Calculated properties

Q: What does r²SCAN give for an O atom (bonded to 1 In, 1 Ga and 2 Zn; 2.99 Å from the defect) at interstitial H (charge -1; as a hydroxyl; nearest metals Zn at 2.5 Å, Zn at 2.5 Å, Zn at 2.7 Å, Zn at 3.2 Å and Zn at 3.6 Å) in amorphous InGaZnO4 with a low mass density of 5.53 g cm⁻³ (remark: such values missed their lab check; a learned potential made the glass; it may ionize in a larger cell; metals trap two of the electrons, and in HSE06 such forms are almost never as stable as charge +1; includes a lasting rearrangement of the glass)?
A: The ¹⁷O quadrupole coupling constant (C_Q) is -2.61 MHz and the EFG asymmetry parameter η is 0.82.

Q: What does scalar-relativistic r2SCAN give for an isolated Sr⁰–Hg⁰ atom pair (most stable electronic state found within the spin-unrestricted approach)?
A: The ⟨S²⟩ value at R = 0.35 Å is 2.01, the ⟨S²⟩ value at R = 0.4 Å is 6.01, the ⟨S²⟩ value at R = 0.45 Å is 6.01, the ⟨S²⟩ value at R = 0.5 Å is 6.01, the ⟨S²⟩ value at R = 0.6 Å is 6.01 and the ⟨S²⟩ value at R = 0.7 Å is 2.04.

Task: estimate the r2SCAN+rVV10 result for MoCl5 adsorbed on a full inhibitor layer of trimethoxy(propyl)silane (bound by Si(nPr)(OMe)3 → SiC5H13O2* + CH2O* + ½ H2; 2.0 per nm²) on clean (110) facet of W (slab cell with a surface area of 1.48 nm²) (remark: not checked against measurements; the reference layer relaxed to a lower form).
Answer: adsorption energy for molecular (undissociated) adsorption, negative if favourable -2.56 eV

Task: estimate the GGA-PBEsol result for nickel impurity at the Σ5 (210)[001] symmetric tilt boundary in fcc copper (with 1.17 solute atoms per square nanometre) (remark: the same calculation in r2SCAN missed its lab check; the solute's site lies off the boundary plane).
Answer: minimum segregation energy over all sites, relative to the most stable bulk Cu site (negative if bound) 0.01 eV